Simulation summary

We ran HSE06 on the (110) surface of CrFeSi (space group F-43m) (13.1 Å film) (remark: doubtful) and found that its work function is 4.4 eV.
When the (0 1 0) Ge3Se4 surface (space group C2/m, monoclinic) (9.3 Å thick film) is calculated with PBEsol, the work function is 5.0 eV.
When the (1 1 0) TiTaNbRu3 surface (space group P4mm, tetragonal) (6.5 Å thick film) is calculated with HSE03, the work function is 4.6 eV.
We ran mTASK on the (1 0 0) ZrIn2Ga surface (space group I4/mmm, tetragonal) (4.1 Å thick film) (remark: doubtful: the run may have ended in a false, metastable or unconverged electronic or spin state) and found that its work function is 3.4 eV.